Computed values

Calculations on LaPbBi2 (space group P4/mmm, No. 123) with DFT-PBEsol (remark: without LO-TO splitting) yield a highest Γ-point phonon frequency of 112 cm^-1.
With MACE-MPA-0 (machine-learned potential), we obtain for Ag4Cu2Sn2SOTe6 (space group Cm, No. 8) (remark: without LO-TO splitting) a highest Γ-point phonon frequency of 418 cm^-1.
Calculations on MnAu4Cd3 (space group I4/mmm, No. 139) with MACE-MPA-0 (machine-learned potential) (remark: without LO-TO splitting) yield a highest Γ-point phonon frequency of 149 cm^-1.
Calculations on LiGaS2 (space group I-42d, No. 122) with PET-MAD-S 1.6+D3(BJ) (machine-learned potential) (remark: without LO-TO splitting) yield a highest Γ-point phonon frequency of 396 cm^-1.
Calculations on HfCr4Ga3 (space group P4/mmm, No. 123) with DFT-PBEsol (remark: without LO-TO splitting) yield a highest Γ-point phonon frequency of 255 cm^-1.
With DFT-PBEsol, we obtain for InCuAl2O4 (space group P-6m2, No. 187) (-1.5% uniaxial strain along [11-20]) (remark: without LO-TO splitting) a highest Γ-point phonon frequency of 789 cm^-1.
With DFT-PBEsol, we obtain for Ba3AsClBr2 (space group P4/mmm, No. 123) (remark: without LO-TO splitting) a highest Γ-point phonon frequency of 125 cm^-1.
With DFT-PBEsol, we obtain for RbBe4As3 (space group P4/mmm) (remark: without LO-TO splitting) a highest Γ-point phonon frequency of 554 cm^-1.